Calculated properties

formula; space group; method; remark; mixing energy relative to CaMoO4 and CaWO4 in the I41/a structure [meV/atom]
Ca2MoWO8; I-4; r2SCAN; doubtful: it includes the strain energy of another functional's geometry; 0.131